Computed values

LDA on r2SCAN+rVV10 geometries predicts that an m-HfO2 (001) slab in vacuum (P21/c, 6 cation layers) ((2×1) surface supercell, unpassivated, 2 Lu_Hf + 1 V_O per 53 Å², dopants in the central layers) (remark: not checked against measurements) has a Lu dopant solution energy vs. bixbyite Lu2O3 taken in and monoclinic HfO2 expelled of 0.755 eV per Lu and a size of the change in the vacuum-level discontinuity caused by doping of 0.17 eV. PBEsol on r2SCAN+rVV10 geometries predicts that a free-standing ZrO2 slab (parent phase: polar orthorhombic Pca21, orientation: (001), cation layers: 6) (polarization along c, 1×2 surface cell, positive and negative polar surfaces bearing 2 OH⁻ and 2 H⁺ respectively, Lu-doped (2 on Zr sites, with 1 O vacancy, per 53 Å² cell), dopants in the surface cation layer on the positive side) (remark: not checked against measurements) has a Lu dopant solution energy vs. bixbyite Lu2O3 taken in and monoclinic ZrO2 expelled of -0.038 eV per Lu.